Sr₄CaO₅ (I4/m, no. 87) by a fit to the RPA's screening (on r²SCAN's bands) => screening wave vector 1.38 Å⁻¹
thortveitite-type Sc2Ge2O7 (C2/m) by a fit to the RPA's screening (on r²SCAN's bands) => screening wave vector 1.41 Å⁻¹
NaGaP (C2/m, no. 12) by a fit to the RPA's screening (on r²SCAN's bands) => screening wave vector 1.14 Å⁻¹
Sn2(BF4)F3 (Pnma) by a fit to the RPA's screening (on r²SCAN's bands) => screening wave vector 1.27 Å⁻¹